Simulation summary

monoclinic HgZn₂Te₃(010) [Cc] / r2SCAN+rVV10 / adsorption energy of whole H2S in the try's functional -0.68 eV